Relaxed structures from a DFT study of Cr on Si's site at the C core of the Lomer edge dislocation in SiC (F-43m)

They can include metastable forms and reference structures, such as a clean host or a free molecule. Learned potentials proposed many of the starting structures, and made any amorphous part.

The defect in the dipole's cell (C280CrSi279, charge +2, net moment 0.2 μB), relaxed in r2SCAN:
560
Lattice="15.3561 -15.482 -1.5404 15.3562 15.482 1.5401 0 0 12.3218" pbc="T T T"
Si 15.319 -13.82 0.001
C 13.917 -12.652 0
C 16.969 -12.727 0
Si 15.749 -9.399 0
Si 18.827 -9.446 0
Si 12.741 -9.318 0
Si 9.731 -9.201 0
C 20.429 -8.358 -0.001
C 14.277 -8.266 0
C 17.312 -8.307 0
C 8.187 -8.194 0
C 11.272 -8.206 0
Si 6.647 -5.16 0
Si 9.726 -5.16 0
Si 12.735 -5.073 0
Si 15.729 -4.991 0
Si 18.814 -4.954 -0.001
Si 21.954 -4.895 0.005
Si 25.132 -4.895 0.005
C 8.187 -4.177 0
C 5.176 -4.059 0.001
C 11.198 -4.058 0
C 14.162 -3.905 0
C 17.21 -3.861 0
C 20.331 -3.795 0.001
C 26.755 -3.796 0.001
C 23.543 -3.731 -0.015
Si 7.035 -1.041 0
Si 9.337 -1.041 0
Si 4.18 -0.676 0.001
Si 12.191 -0.675 0
Si 1.13 -0.582 0.001
Si 15.242 -0.582 -0.001
Si 18.343 -0.516 -0.001
Si 28.742 -0.516 0
Si 21.516 -0.364 -0.002
Si 25.571 -0.364 -0.001
C 15.07 -14.905 1.541
Si 14.078 -11.564 1.541
Si 17.125 -11.633 1.541
C 18.759 -10.564 1.541
C 15.664 -10.491 1.541
C 12.678 -10.374 1.54
Si 8.187 -7.179 1.54
Si 11.275 -7.185 1.54
Si 14.288 -7.197 1.54
Si 17.323 -7.196 1.54
Si 20.43 -7.213 1.54
Si 23.543 -7.216 1.54
C 6.639 -6.176 1.54
C 9.735 -6.176 1.54
C 12.779 -6.118 1.54
C 15.786 -6.083 1.54
C 18.864 -6.078 1.54
C 21.983 -6.047 1.54
Si 8.186 -3.174 1.54
Si 5.249 -3.017 1.541
Si 11.123 -3.017 1.54
Si 14.034 -2.821 1.54
Si 17.082 -2.761 1.54
Si 20.227 -2.671 1.54
Si 26.859 -2.672 1.541
Cr 23.543 -2.485 1.54
C 6.77 -2.049 1.54
C 9.603 -2.048 1.54
C 3.931 -1.757 1.541
C 12.441 -1.755 1.54
C 15.456 -1.667 1.54
C 18.538 -1.61 1.54
C 28.547 -1.61 1.541
C 21.683 -1.447 1.54
C 25.403 -1.447 1.54
Si 6.238 1.437 1.54
Si 10.132 1.438 1.54
Si 3.052 1.599 1.541
Si 13.32 1.599 1.54
Si 16.41 1.662 1.54
Si 19.428 1.759 1.54
Si 27.658 1.759 1.541
Si 22.251 2.103 1.54
Si 24.836 2.103 1.54
C 8.187 2.408 1.54
C 4.78 2.654 1.541
C 11.593 2.653 1.54
C 14.761 2.755 1.54
C 17.813 2.829 1.54
C 20.699 3.047 1.54
C 26.388 3.047 1.54
C 23.543 3.328 1.54
Si 6.621 5.942 1.54
Si 9.752 5.942 1.54
Si 12.902 6.036 1.54
Si 15.98 6.083 1.54
Si 18.989 6.165 1.54
Si 21.999 6.281 1.54
C 8.187 7.107 1.54
C 11.3 7.124 1.54
C 14.417 7.174 1.54
C 17.453 7.216 1.54
C 20.458 7.276 1.54
Si 18.994 10.41 1.541
Si 12.916 10.528 1.54
Si 16 10.491 1.541
C 14.519 11.621 1.541
C 17.567 11.576 1.541
Si 15.318 -13.82 3.082
C 13.917 -12.652 3.083
C 16.968 -12.727 3.081
Si 15.749 -9.399 3.081
Si 18.827 -9.446 3.081
Si 12.741 -9.318 3.081
Si 9.731 -9.201 3.081
C 20.429 -8.358 3.081
C 14.277 -8.266 3.08
C 17.312 -8.307 3.081
C 8.187 -8.194 3.081
C 11.272 -8.206 3.081
Si 6.647 -5.16 3.081
Si 9.726 -5.16 3.081
Si 12.735 -5.073 3.08
Si 15.729 -4.991 3.08
Si 18.814 -4.954 3.081
Si 21.954 -4.895 3.076
Si 25.132 -4.895 3.076
C 8.187 -4.177 3.081
C 5.176 -4.059 3.081
C 11.198 -4.058 3.08
C 14.162 -3.905 3.08
C 17.21 -3.861 3.08
C 20.331 -3.795 3.079
C 26.755 -3.796 3.08
C 23.543 -3.731 3.095
Si 7.035 -1.041 3.081
Si 9.337 -1.041 3.081
Si 4.18 -0.676 3.081
Si 12.191 -0.675 3.08
Si 1.13 -0.582 3.081
Si 15.242 -0.582 3.08
Si 18.343 -0.516 3.08
Si 28.742 -0.516 3.082
Si 21.516 -0.364 3.082
Si 25.571 -0.364 3.082
C 5.9 0.378 3.081
C 10.472 0.379 3.08
C 2.8 0.516 3.081
C 13.572 0.517 3.08
C 16.66 0.578 3.08
C 19.751 0.681 3.085
C 27.335 0.681 3.086
C 22.746 1.045 3.079
C 24.34 1.044 3.079
Si 8.187 3.578 3.081
Si 4.908 3.76 3.081
Si 11.465 3.76 3.081
Si 14.604 3.849 3.081
Si 17.652 3.918 3.081
Si 20.605 4.106 3.08
Si 26.482 4.106 3.081
Si 23.543 4.299 3.08
C 6.596 4.781 3.081
C 9.778 4.781 3.081
C 12.97 4.918 3.081
C 16.066 4.99 3.081
C 19.052 5.107 3.081
C 22.011 5.272 3.08
C 25.075 5.272 3.081
Si 11.3 8.27 3.081
Si 14.406 8.286 3.081
Si 17.441 8.285 3.081
Si 20.455 8.298 3.08
C 9.747 9.435 3.081
C 12.866 9.403 3.081
C 15.943 9.398 3.081
C 18.951 9.363 3.081
Si 14.647 12.721 3.081
Si 17.694 12.66 3.081
C 16.273 13.814 3.081
C 15.065 -14.906 4.621
Si 14.077 -11.564 4.622
Si 17.125 -11.634 4.622
C 18.759 -10.564 4.621
C 15.664 -10.491 4.621
C 12.678 -10.374 4.621
Si 8.187 -7.179 4.621
Si 11.275 -7.184 4.621
Si 14.289 -7.197 4.621
Si 17.324 -7.196 4.621
Si 20.431 -7.21 4.621
Si 23.543 -7.213 4.621
C 6.639 -6.176 4.621
C 9.735 -6.176 4.621
C 12.779 -6.118 4.62
C 15.787 -6.083 4.621
C 18.864 -6.078 4.621
C 21.983 -6.043 4.622
Si 8.186 -3.174 4.621
Si 5.248 -3.017 4.621
Si 11.124 -3.017 4.62
Si 14.038 -2.821 4.62
Si 17.092 -2.761 4.62
Si 20.248 -2.674 4.619
Si 26.839 -2.674 4.619
Si 23.544 -2.531 4.613
C 6.769 -2.049 4.621
C 9.604 -2.048 4.621
C 3.929 -1.757 4.621
C 12.443 -1.755 4.62
C 15.462 -1.668 4.62
C 18.556 -1.611 4.619
C 28.53 -1.612 4.621
C 21.763 -1.479 4.619
C 25.323 -1.479 4.619
Si 6.238 1.437 4.621
Si 10.133 1.438 4.621
Si 3.051 1.598 4.622
Si 13.32 1.599 4.621
Si 16.411 1.662 4.621
Si 19.429 1.759 4.623
Si 27.658 1.759 4.624
Si 22.251 2.102 4.62
Si 24.836 2.103 4.621
C 8.187 2.408 4.621
C 4.78 2.654 4.621
C 11.593 2.653 4.621
C 14.761 2.755 4.621
C 17.813 2.83 4.622
C 20.699 3.048 4.621
C 26.388 3.048 4.621
C 23.543 3.327 4.62
Si 6.621 5.942 4.621
Si 9.752 5.942 4.621
Si 12.902 6.036 4.621
Si 15.98 6.083 4.621
Si 18.989 6.165 4.621
Si 21.999 6.281 4.621
C 8.187 7.107 4.621
C 11.3 7.124 4.622
C 14.417 7.174 4.621
C 17.453 7.216 4.621
C 20.459 7.276 4.621
Si 18.994 10.41 4.621
Si 12.916 10.528 4.622
Si 16 10.491 4.622
C 14.519 11.621 4.621
C 17.567 11.576 4.621
Si 15.316 -13.821 6.162
C 13.914 -12.654 6.161
C 16.967 -12.727 6.162
Si 15.749 -9.398 6.161
Si 18.827 -9.445 6.162
Si 12.741 -9.317 6.161
Si 9.731 -9.201 6.161
C 20.43 -8.356 6.162
C 14.277 -8.266 6.161
C 17.313 -8.307 6.161
C 8.187 -8.193 6.161
C 11.272 -8.206 6.161
Si 6.646 -5.16 6.161
Si 9.726 -5.16 6.161
Si 12.736 -5.072 6.161
Si 15.731 -4.99 6.161
Si 18.818 -4.953 6.16
Si 21.963 -4.884 6.159
Si 25.123 -4.885 6.159
C 8.187 -4.177 6.161
C 5.175 -4.059 6.162
C 11.198 -4.058 6.161
C 14.164 -3.904 6.16
C 17.213 -3.86 6.16
C 20.337 -3.793 6.16
C 26.749 -3.793 6.161
C 23.543 -3.693 6.158
Si 7.034 -1.041 6.161
Si 9.338 -1.041 6.161
Si 4.178 -0.677 6.162
Si 12.192 -0.675 6.161
Si 1.127 -0.583 6.162
Si 15.245 -0.582 6.16
Si 18.351 -0.518 6.16
Si 28.735 -0.518 6.161
Si 21.538 -0.374 6.161
Si 25.549 -0.374 6.161
C 5.9 0.378 6.161
C 10.473 0.379 6.161
C 2.799 0.516 6.162
C 13.574 0.517 6.161
C 16.664 0.576 6.16
C 19.762 0.673 6.161
C 27.324 0.673 6.162
C 22.747 1.047 6.16
C 24.34 1.047 6.16
Si 8.187 3.578 6.161
Si 4.908 3.76 6.162
Si 11.465 3.76 6.161
Si 14.604 3.849 6.161
Si 17.652 3.918 6.162
Si 20.605 4.106 6.161
Si 26.482 4.106 6.162
Si 23.543 4.299 6.161
C 6.596 4.781 6.162
C 9.778 4.781 6.162
C 12.971 4.918 6.162
C 16.066 4.99 6.162
C 19.052 5.107 6.161
C 22.012 5.272 6.161
C 25.075 5.272 6.161
Si 11.299 8.272 6.162
Si 14.406 8.286 6.162
Si 17.441 8.285 6.161
Si 20.455 8.298 6.161
C 9.746 9.439 6.163
C 12.866 9.404 6.162
C 15.943 9.398 6.162
C 18.951 9.364 6.162
Si 14.638 12.721 6.161
Si 17.69 12.66 6.162
C 16.267 13.813 6.162
C 15.065 -14.906 7.702
Si 14.077 -11.565 7.701
Si 17.125 -11.634 7.701
C 18.759 -10.564 7.701
C 15.664 -10.491 7.701
C 12.678 -10.374 7.701
Si 8.187 -7.179 7.701
Si 11.275 -7.184 7.701
Si 14.289 -7.197 7.701
Si 17.325 -7.195 7.701
Si 20.434 -7.207 7.701
Si 23.543 -7.21 7.701
C 6.639 -6.176 7.702
C 9.735 -6.176 7.701
C 12.78 -6.118 7.701
C 15.788 -6.082 7.701
C 18.866 -6.076 7.701
C 21.988 -6.036 7.701
Si 8.186 -3.174 7.701
Si 5.248 -3.017 7.702
Si 11.124 -3.017 7.701
Si 14.038 -2.821 7.701
Si 17.093 -2.76 7.701
Si 20.25 -2.673 7.701
Si 26.837 -2.673 7.702
Si 23.544 -2.541 7.701
C 6.769 -2.049 7.701
C 9.604 -2.048 7.701
C 3.929 -1.757 7.702
C 12.444 -1.755 7.701
C 15.463 -1.668 7.701
C 18.558 -1.612 7.701
C 28.528 -1.612 7.702
C 21.768 -1.482 7.701
C 25.318 -1.483 7.701
Si 6.238 1.437 7.702
Si 10.133 1.438 7.701
Si 3.051 1.598 7.702
Si 13.321 1.599 7.701
Si 16.413 1.661 7.701
Si 19.433 1.755 7.701
Si 27.654 1.755 7.702
Si 22.251 2.103 7.701
Si 24.836 2.103 7.701
C 8.187 2.408 7.701
C 4.779 2.653 7.702
C 11.593 2.653 7.701
C 14.763 2.754 7.701
C 17.816 2.828 7.701
C 20.699 3.047 7.701
C 26.387 3.048 7.701
C 23.543 3.327 7.701
Si 6.621 5.943 7.702
Si 9.752 5.943 7.702
Si 12.902 6.037 7.702
Si 15.98 6.084 7.701
Si 18.989 6.165 7.701
Si 21.999 6.281 7.701
C 8.187 7.109 7.702
C 11.299 7.125 7.702
C 14.417 7.175 7.702
C 17.452 7.216 7.702
C 20.459 7.276 7.701
Si 18.993 10.41 7.702
Si 12.912 10.529 7.701
Si 15.998 10.492 7.702
C 14.516 11.622 7.702
C 17.565 11.576 7.702
Si 15.318 -13.82 9.242
C 13.917 -12.652 9.24
C 16.968 -12.727 9.242
Si 15.749 -9.399 9.241
Si 18.827 -9.445 9.241
Si 12.741 -9.318 9.242
Si 9.731 -9.201 9.242
C 20.43 -8.356 9.24
C 14.277 -8.266 9.241
C 17.313 -8.307 9.241
C 8.187 -8.193 9.241
C 11.272 -8.206 9.241
Si 6.646 -5.16 9.242
Si 9.726 -5.16 9.242
Si 12.736 -5.072 9.241
Si 15.731 -4.99 9.241
Si 18.818 -4.953 9.241
Si 21.963 -4.884 9.243
Si 25.123 -4.885 9.243
C 8.187 -4.177 9.242
C 5.175 -4.059 9.242
C 11.198 -4.058 9.241
C 14.164 -3.904 9.241
C 17.213 -3.86 9.241
C 20.337 -3.793 9.242
C 26.749 -3.793 9.242
C 23.543 -3.693 9.244
Si 7.034 -1.041 9.242
Si 9.338 -1.041 9.241
Si 4.178 -0.677 9.242
Si 12.192 -0.675 9.241
Si 1.127 -0.583 9.242
Si 15.245 -0.582 9.241
Si 18.351 -0.518 9.241
Si 28.735 -0.518 9.242
Si 21.538 -0.374 9.241
Si 25.548 -0.374 9.241
C 5.899 0.378 9.242
C 10.473 0.379 9.241
C 2.799 0.516 9.242
C 13.574 0.516 9.241
C 16.664 0.576 9.241
C 19.762 0.673 9.241
C 27.324 0.673 9.241
C 22.747 1.047 9.242
C 24.339 1.047 9.242
Si 8.186 3.578 9.242
Si 4.908 3.76 9.242
Si 11.465 3.76 9.241
Si 14.604 3.849 9.241
Si 17.652 3.918 9.24
Si 20.605 4.106 9.241
Si 26.482 4.106 9.242
Si 23.543 4.299 9.241
C 6.596 4.781 9.242
C 9.778 4.781 9.242
C 12.971 4.918 9.241
C 16.066 4.99 9.241
C 19.052 5.107 9.241
C 22.012 5.272 9.241
C 25.075 5.272 9.241
Si 11.296 8.275 9.242
Si 14.405 8.287 9.242
Si 17.44 8.286 9.242
Si 20.454 8.298 9.241
C 9.742 9.446 9.242
C 12.864 9.405 9.242
C 15.942 9.399 9.242
C 18.95 9.364 9.242
Si 14.636 12.721 9.242
Si 17.69 12.66 9.242
C 16.266 13.813 9.242
C 15.07 -14.905 10.782
Si 14.078 -11.564 10.782
Si 17.125 -11.633 10.782
C 18.759 -10.564 10.781
C 15.664 -10.491 10.781
C 12.678 -10.374 10.782
Si 8.187 -7.179 10.782
Si 11.275 -7.185 10.782
Si 14.289 -7.197 10.781
Si 17.324 -7.196 10.781
Si 20.431 -7.21 10.781
Si 23.543 -7.213 10.782
C 6.639 -6.176 10.782
C 9.735 -6.176 10.782
C 12.779 -6.118 10.781
C 15.787 -6.083 10.781
C 18.864 -6.078 10.781
C 21.983 -6.043 10.78
Si 8.186 -3.174 10.782
Si 5.248 -3.017 10.782
Si 11.124 -3.017 10.781
Si 14.038 -2.821 10.781
Si 17.092 -2.761 10.782
Si 20.248 -2.674 10.783
Si 26.839 -2.674 10.784
Si 23.544 -2.531 10.789
C 6.769 -2.049 10.782
C 9.604 -2.048 10.781
C 3.929 -1.757 10.782
C 12.443 -1.755 10.781
C 15.462 -1.668 10.781
C 18.556 -1.611 10.782
C 28.53 -1.611 10.783
C 21.763 -1.479 10.783
C 25.323 -1.479 10.784
Si 6.238 1.437 10.782
Si 10.133 1.438 10.782
Si 3.051 1.598 10.782
Si 13.32 1.599 10.781
Si 16.411 1.662 10.781
Si 19.429 1.759 10.778
Si 27.658 1.759 10.779
Si 22.251 2.102 10.782
Si 24.836 2.103 10.782
C 8.187 2.408 10.782
C 4.78 2.653 10.782
C 11.593 2.653 10.781
C 14.761 2.755 10.781
C 17.813 2.829 10.78
C 20.699 3.048 10.781
C 26.388 3.048 10.782
C 23.543 3.327 10.782
Si 6.621 5.943 10.782
Si 9.752 5.943 10.782
Si 12.902 6.037 10.781
Si 15.98 6.084 10.781
Si 18.989 6.165 10.781
Si 21.999 6.281 10.781
C 8.187 7.109 10.781
C 11.299 7.125 10.781
C 14.417 7.175 10.782
C 17.452 7.216 10.782
C 20.458 7.276 10.782
Si 18.993 10.41 10.782
Si 12.912 10.529 10.782
Si 15.998 10.492 10.782
C 14.516 11.621 10.783
C 17.565 11.576 10.782
C 5.9 0.378 12.322
C 10.472 0.379 12.322
C 2.8 0.516 12.323
C 13.572 0.517 12.321
C 16.66 0.578 12.321
C 19.751 0.681 12.317
C 27.335 0.681 12.318
C 22.746 1.045 12.324
C 24.34 1.044 12.324
Si 8.187 3.578 12.322
Si 4.908 3.76 12.322
Si 11.464 3.76 12.322
Si 14.603 3.849 12.321
Si 17.652 3.918 12.321
Si 20.604 4.106 12.321
Si 26.482 4.106 12.322
Si 23.543 4.299 12.322
C 6.596 4.781 12.322
C 9.778 4.781 12.322
C 12.97 4.918 12.321
C 16.065 4.99 12.322
C 19.052 5.107 12.322
C 22.011 5.272 12.322
C 25.075 5.272 12.322
Si 11.299 8.272 12.322
Si 14.406 8.286 12.322
Si 17.441 8.285 12.322
Si 20.455 8.298 12.322
C 9.746 9.439 12.32
C 12.866 9.403 12.322
C 15.943 9.398 12.322
C 18.951 9.363 12.322
Si 14.638 12.721 12.323
Si 17.69 12.66 12.323
C 16.267 13.813 12.323
